Computed values

According to GGA-PBEsol, the Ge2N2O(010) surface (Cc, monoclinic) (8.1 Å thick layer) has a CBM depth below vacuum of 4.8 eV.

At the HSE06 level, the CdHgZnSe3(11-20) surface (P3m1, trigonal) (6.4 Å thick layer) shows a CBM depth below vacuum of 4.1 eV.

According to MS2, the (001) surface of Bi2Se3 (Pnma) (11.4 Å film) has a CBM depth below vacuum of 4.3 eV.

According to r²SCAN, the (001) facet of bismuth phosphate (BiPO4) (Cmcm, orthorhombic) (14.4 Å thick layer) has a CBM depth below vacuum of 3.1 eV.

According to GGA-PBEsol, the (010) facet of silver copper sulfide (AgCuS) (Cmcm, orthorhombic) (6.7 Å thick layer) has a CBM depth below vacuum of 4.5 eV.

At the MS2 level, a (110)-oriented film of cadmium selenide (CdSe) (approx. thickness 13 Å, S instead of the outermost Se) shows a CBM depth below vacuum of 4.5 eV.

According to PBE0@PBE, the Sr2OS(11-20) surface (R-3m, rhombohedral) (5.9 Å thick layer) has a CBM depth below vacuum of 1.7 eV.

According to revPBE+D3(BJ), the (11-20) facet of IGZO (InGaZnO4) (R3m, rhombohedral) (8.3 Å thick layer) has a CBM depth below vacuum of 4.4 eV.

According to LDA, the (11-20) facet of zinc tin nitride (ZnSnN2) (R3m, rhombohedral) (3.4 Å thick layer) has a CBM depth below vacuum of 4.6 eV.

According to SCAN, a substitutional silicon dopant in a sheet of carbon (C) (substituted fraction x = 1/32) (remark: doubtful) has a CBM depth below vacuum of 4.3 eV.

According to PBE+D3(BJ), an isolated sheet of InGaSSe (R3m, rhombohedral) (2-layer stack) has a CBM depth below vacuum of 4.7 eV.

At the GGA-PBEsol level, the (110) surface of SnGe (F-43m) (8.8 Å film, hydrogen-capped) shows a CBM depth below vacuum of 3.9 eV.